Computed values

TiVO4 (P1), neutral V vacancy, 36-atom cell
functional: revPBE
cell spin magnetic moment: 0.993 Bohr magnetons
largest single-site spin moment (m_max): 0.388 Bohr magnetons

trigonal Ga₄Te₃Se (P3m1, #156), neutral Ga on the Te site (site 2 of 3), 32 atoms per supercell
functional: LAK
remark: doubtful: the moment doesn't fit the electron count, so bands are partly filled on this k-mesh
cell spin magnetic moment: 0.778 Bohr magnetons
largest single-site spin moment (m_max): 0.153 Bohr magnetons

rokühnite (H₄FeO₂Cl₂), neutral missing H atom, 36 atoms per supercell
functional: PBE
cell spin magnetic moment: 17 Bohr magnetons

CuCrO2 (C2/m), Mn substituting for Cr, 1 in 8
functional: rSCAN
cell spin magnetic moment: 1 Bohr magnetons
largest single-site spin moment (m_max): 3.661 Bohr magnetons

trigonal SnSi₅C₆ (P3m1, #156), P-on-Si substitution (site 5 of 5), 1 in every 15 substituted
functional: PBEsol
remark: doubtful
cell spin magnetic moment: 0.246 Bohr magnetons
largest single-site spin moment (m_max): 0.012 Bohr magnetons

2H-SiC (P63mc), Fe substituting for Si, 1 in 18
functional: r2SCAN
remark: doubtful
cell spin magnetic moment: 4 Bohr magnetons

zinc-blende AlAs (F-43m), Se substituting for As, 1 in 16
functional: PBEsol+D3
remark: doubtful
cell spin magnetic moment: 0.000 Bohr magnetons
largest single-site spin moment (m_max): 0.000 Bohr magnetons

monoclinic Sc₅InN₆ (P2/m, #10), neutral missing Sc atom (site 1 of 3), 24 atoms per supercell
functional: PBE
remark: doubtful
cell spin magnetic moment: 0.351 Bohr magnetons
largest single-site spin moment (m_max): 0.088 Bohr magnetons

Mo2SSe3 (P3m1), In substituting for Mo (next to 6 Se), under -0.75% of biaxial strain in the (0001) plane, 12.5% In
functional: PBE+D3(BJ)
remark: doubtful
cell spin magnetic moment: 0.466 Bohr magnetons
largest single-site spin moment (m_max): 0.094 Bohr magnetons

VNiSi (F-43m), Ta substituting for V, 1 in 8
functional: PBE
cell spin magnetic moment: 7.295 Bohr magnetons
largest single-site spin moment (m_max): 1.199 Bohr magnetons

trigonal MoSTe (P3m1, #156), N-on-S substitution (site 4 of 4), N doping level: 25%
functional: PBE0
remark: doubtful
cell spin magnetic moment: 0.440 Bohr magnetons
largest single-site spin moment (m_max): 0.203 Bohr magnetons

MnPd2Li (Fm-3m), Bi substituting for Li, 1 in 8
functional: PBEsol
remark: doubtful
cell spin magnetic moment: 35.31 Bohr magnetons

MnMoO4 (P2/c), neutral Li interstitial, 24-atom cell
functional: r2SCAN+rVV10
remark: not the ground state
cell spin magnetic moment: 11 Bohr magnetons
largest single-site spin moment (m_max): 2.468 Bohr magnetons

orthorhombic MgZnO₂ (Pmn2₁, #31), Fe-on-Zn substitution, 1 in every 8 substituted
functional: PBE
cell spin magnetic moment: 4.074 Bohr magnetons
largest single-site spin moment (m_max): 3.533 Bohr magnetons

wurtzite GaN (P63mc), neutral Ga vacancy, 36-atom cell
functional: LDA
remark: doubtful: the moment doesn't fit the electron count, so bands are partly filled on this k-mesh
cell spin magnetic moment: 2.859 Bohr magnetons
largest single-site spin moment (m_max): 0.234 Bohr magnetons

orthorhombic PbF₂, Au-on-Pb substitution, 1 in every 8 substituted
functional: r2SCAN
cell spin magnetic moment: 1 Bohr magnetons
largest single-site spin moment (m_max): 0.641 Bohr magnetons